According to DFT (PBEsol), rock-salt InN (space group Fm-3m, No. 225) has a formation energy of 0.17 eV per atom. As measured, InN (P63mc) has a formation enthalpy of -4.8 kcal/mol (298 K).